{"compound": "F-modified Si(100) (13.5 F nm⁻² added to the bare p(2×2) buckled-dimer reconstruction)", "system": "one impact of a neutral 15 eV Ar atom, incident along the normal, aimed at a point 0.1 Å from the highest atom, which is F, on a line that passes 0.10 Å from F 1.0 Å above the top and 1.01 Å from Si 0.2 Å below the top, slab at 0 K", "method": "RPBE on r2SCAN geometries", "remark": "not checked against measurements; one trajectory, not a mean", "lasting change in total energy on going from the undisturbed target and free incident particle to the relaxed target plus any departed particles at rest [eV]": 3.64}
{"compound": "a shorted capacitor of polar (Pca21) HfO2 (001) between VO2-ended SrVO3(001) electrodes", "system": "8 cation planes thick, cubic perovskite SrVO3 strained to fit the film, abrupt single-domain model, polarization counted from cubic fluorite", "method": "r2SCAN+rVV10", "remark": "the same calculation in HSE06 missed its lab check; the electrode is strained by up to 7.2%; an electrode reconstructed; sensitive to spin", "conduction-band offset from the electrode Fermi level (P away from the interface) [eV]": 2.39, "conduction-band offset from the electrode Fermi level (P toward the interface) [eV]": 3.25, "hole Schottky barrier height with polarization pointing away from the interface [eV]": 2.61, "hole SBH at the interface on the head side of the polarization vector [eV]": 1.75}
{"compound": "the reaction Al(CH3)3* → Al(CH3)2* + CH3* on Al/Sc-terminated Al3Sc(111) precovered with 2.5 acac per nm²", "system": "2.03 nm² cell, acac: acetylacetonate", "method": "rev-vdW-DF2", "remark": "this method puts whole depositions too far uphill; the layer rearranges into a higher form than its reference, and a lower one may exist", "reaction energy with each species adsorbed separately [eV]": -0.54}
{"compound": "zinc-blende ZnS", "system": "Cr_Zn defect", "method": "r²SCAN", "Bader charge of the Cr atom in charge state +2 [e]": 1.45, "Bader charge of the Cr atom in charge state +1 [e]": 1.39, "Bader charge of the Cr atom in charge state 0 [e]": 1.22, "Bader charge of the Cr atom in charge state -1 [e]": 0.90}
{"compound": "gallium and yttrium co-doped zinc blende AlN, 4.17 at.% Ga and 4.17 at.% Y on the cation sublattice", "system": "stress-free, one quasi-random Al44Ga2Y2N48 cell", "method": "HSE06 on r2SCAN+rVV10 geometries", "remark": "not checked against measurements", "energy referenced to the wurtzite polymorph [meV per formula unit]": 55.9}
{"compound": "TiN(100) (clean surface)", "system": "surface Ti atom (bonded to 5 N, and to Cl of the adsorbate; level with the adsorbate-free surface's top heavy atom; one of 4 alike) beside intact adsorbed WCl5, coverage 0.86 per nm²", "method": "PBEsol ΔSCF on r2SCAN+rVV10 geometries", "remark": "its lab check passed, but had no case like this; its calibration, in a metal, may not carry over", "binding energy of the Ti 2p3/2 photoemission line (zero at the Fermi level, calibrated using one measured line) [eV]": 454.82}
{"compound": "HfSi2", "space_group": "Cmcm, no. 63", "system": "free-standing [001] NW (diameter 0.82 nm), 12 atoms per repeat, as Hf4Si8", "method": "r²SCAN", "remark": "this method missed its lab check on elements' work functions; magnetic here, unlike the bulk, perhaps spuriously", "work function [eV]": 4.14}
{"compound": "amorphous Ga-Zn-O with Ga:Zn = 2:1", "system": "O atom (neighbours Ga at 1.88 Å (which has 4 O), Ga at 1.90 Å (4 O), Ga at 1.92 Å (5 O)), defect-free, quenched sample 6, 1 eV broadening, energy scale calibrated to ZnO's measured peak", "method": "r2SCAN with half a core hole", "remark": "not checked against measurements; a learned potential made the glass", "oxygen K-edge photoabsorption cross section at peak 1 of 2 [Mb]": 1.27, "X-ray absorption cross-section σ at the 2nd of 2 O K-edge peaks [Mb]": 0.99}